{"compound": "gaseous TaCl4(NiPr2)", "system": "name: tetrachloro(diisopropylamido)tantalum", "method": "ωB97M-V//ωB97X-D3(BJ)", "remark": "not checked against measurements", "vertical IE [eV]": 9.19, "electron affinity at the fixed neutral geometry [eV]": 1.78, "adiabatic electron affinity EA_ad [eV]": 2.07, "anion VDE [eV]": 2.31}
{"compound": "gaseous Pt(OH)(Me-amd)", "system": "name: (N,N'-dimethylacetamidinato)(hydroxo)platinum", "method": "r2SCAN-D4//ωB97X-D3(BJ)", "remark": "not checked against measurements", "vertical IE [eV]": 7.39, "adiabatic ionisation energy [eV]": 7.09, "electron affinity at the fixed neutral geometry [eV]": 0.18, "adiabatic electron affinity (rearranged anion) [eV]": 1.75, "vertical detachment energy of the rearranged anion [eV]": 2.38}